## Co9Se8 (I4/mmm), neutral Se vacancy (5-fold site), 34-atom cell, Co-rich
PBEsol results
ΔE<sub>f</sub>: 4.26 eV

## LiCs<sub>2</sub>PO<sub>4</sub> (Cmc2<sub>1</sub>), neutral Cs vacancy (7-fold site), relative to the pure elements, supercell of 32 atoms
r2SCAN results
ΔE<sub>f</sub>: 4.58 eV

## ordered In<sub>0.2</sub>Al<sub>0.8</sub>Sb (I-4m2), neutral Al self-interstitial, relative to the pure elements, supercell of 30 atoms
HSE06 results
remark: doubtful: it includes the strain energy of another functional's geometry
ΔE<sub>f</sub>: 2.47 eV

## ordered W<sub>0.75</sub>Mo<sub>0.25</sub>S<sub>2</sub> (P-6m2), neutral W on the Mo site, relative to the pure elements, supercell of 48 atoms
rev-vdW-DF2 results
ΔE<sub>f</sub>: 0.19 eV

## CuAuPdY<sub>3</sub>Mg<sub>3</sub> (P3), neutral Y vacancy, relative to the pure elements, supercell of 27 atoms
PET-OMat-S (machine-learned potential) results
ΔE<sub>f</sub>: 2.25 eV

## strontium aluminum telluride SrAl<sub>2</sub>Te<sub>4</sub> (I422), neutral Sr vacancy, relative to the pure elements, supercell of 28 atoms
HSE06 results
remark: doubtful: it includes the strain energy of another functional's geometry
ΔE<sub>f</sub>: 6.20 eV

## intermetallic La<sub>4</sub>AlSn<sub>3</sub> (Pmm2), neutral La vacancy (next to 7 Sn), relative to the pure elements, supercell of 32 atoms
r2SCAN results
ΔE<sub>f</sub>: 2.85 eV

## intermetallic V<sub>3</sub>W (P4/mmm), neutral vanadium on the W site, W-rich environment, 32 atoms per supercell
MACE-MPA-0 (machine-learned potential) results
ΔE<sub>f</sub>: 0.32 eV

## intermetallic Pt<sub>2</sub>Ni<sub>3</sub>Al<sub>5</sub> (P4/mmm), neutral Pt on the Al site (site 3 of 3), relative to the pure elements, supercell of 40 atoms
PET-OMat-S (machine-learned potential) results
ΔE<sub>f</sub>: 0.42 eV

## Cu2Te (C2/m), neutral Cu interstitial, 24-atom cell, Cu-rich
r²SCAN+D3(BJ)-ATM results
remark: doubtful: it includes the strain energy of another functional's geometry
ΔE<sub>f</sub>: 0.64 eV

## In2ZnNiRh4 (P4/mmm), neutral indium-on-zinc antisite defect, 32-atom cell, from the pure elements
r2SCAN results
ΔE<sub>f</sub>: -0.02 eV

## ZrPt5Zn4 (P4/mmm), neutral Zn vacancy (site 1 of 2), 40-atom cell, from the pure elements
r²SCAN+rVV10+SOC results
remark: doubtful: it includes the strain energy of another functional's geometry
ΔE<sub>f</sub>: 1.81 eV

## ordered Cd<sub>0.5</sub>Zn<sub>0.5</sub>Se (R3m), neutral Cd on the Zn site (site 1 of 2), relative to the pure elements, supercell of 32 atoms
PBEsol results
ΔE<sub>f</sub>: 0.18 eV

## RbCaVCl6 (P312), neutral Cl interstitial, 27-atom cell, from the pure elements
AM05 results
remark: doubtful: it includes the strain energy of another functional's geometry
ΔE<sub>f</sub>: -0.67 eV

## lithium copper chloride Li<sub>3</sub>CuCl<sub>4</sub> (R3m), neutral Cu vacancy, relative to the pure elements, supercell of 32 atoms
MACE-MPA-0 (machine-learned potential) results
ΔE<sub>f</sub>: -0.14 eV

## ordered BaIn<sub>3.5</sub>Al<sub>0.5</sub> (P-4m2), neutral H interstitial, relative to the pure elements, supercell of 40 atoms
PBEsol results
ΔE<sub>f</sub>: 0.28 eV

## intermetallic CaPd<sub>4</sub>Au<sub>8</sub> (C2/m), neutral O interstitial, relative to the pure elements, supercell of 26 atoms
r²SCAN+rVV10 results
ΔE<sub>f</sub>: -0.59 eV

## ordered K<sub>0.5</sub>Na<sub>0.5</sub>LiS (P4mm), neutral S vacancy (site 2 of 2), relative to the pure elements, supercell of 24 atoms
WC results
remark: doubtful: it includes the strain energy of another functional's geometry
ΔE<sub>f</sub>: 4.56 eV

## intermetallic BaAu<sub>2</sub>AgGa (I-4m2), neutral Au vacancy, relative to the pure elements, supercell of 25 atoms
PBEsol results
ΔE<sub>f</sub>: 0.60 eV

## anti-CdCl2-type diyttrium carbide, neutral O interstitial, C-rich environment, 36 atoms per supercell
PBEsol results
ΔE<sub>f</sub>: -5.99 eV

## strontium gold tin germanide Sr<sub>2</sub>Au<sub>3</sub>Sn<sub>4</sub>Ge (P-4m2), neutral Sn self-interstitial, relative to the pure elements, supercell of 30 atoms
PBEsol results
ΔE<sub>f</sub>: 2.26 eV

## Nb2Ru3In (P4/mmm), neutral Nb-on-In antisite, 24-atom cell, from the pure elements
BEEF-vdW results
remark: doubtful: it includes the strain energy of another functional's geometry
ΔE<sub>f</sub>: 0.37 eV

## ordered In<sub>0.75</sub>Ga<sub>0.25</sub>Te<sub>0.75</sub>S<sub>0.25</sub> (Cm), neutral Ga on the S site, relative to the pure elements, supercell of 32 atoms
PET-OMat-S (machine-learned potential) results
ΔE<sub>f</sub>: 1.99 eV

## lanthanum ruthenium indium boride LaRu<sub>2</sub>In<sub>2</sub>B (P4/mmm), neutral Ru vacancy, relative to the pure elements, supercell of 24 atoms
HSE06 results
remark: doubtful: it includes the strain energy of another functional's geometry
ΔE<sub>f</sub>: 2.19 eV